cubic ScCu4In (No. 216), (100) face, Sc-terminated, with 2 Cu beneath and, on the other side, terminated by 2 Cu, with In beneath | r2SCAN | mean surface energy: 1.74 J/m² | mean tensile surface stress averaged over directions: 1.8 N/m
monoclinic Gd11Y5O24 (No. 5), (21-1) face, terminated by 3 O, with 3 O, 3 O, 3 O and 6 Gd beneath and, on the other side, terminated by 3 O, with 3 O, 3 O, 3 O and Gd5Y beneath | r2SCAN | mean surface energy: 1.01 J/m² | filled surface states above valence top: 0.46 eV | empty surface states below conduction bottom: 0.35 eV | mean tensile surface stress averaged over directions: 0.7 N/m
MnNbVSe4 (Cm), (001) surface, ending in Se over MnSe and, on the other side, ending in V over Se | r2SCAN | mean surface energy: 0.91 J/m² | mean tensile surface stress averaged over directions: 0.9 N/m
cubic U4Tc7Ge6 (No. 229), (100) face, Ge-terminated, with U4Tc2 beneath and, on the other side, Tc5Ge4-terminated, with Ge beneath | r2SCAN | mean surface energy: 2.24 J/m² | mean tensile surface stress averaged over directions: 1.8 N/m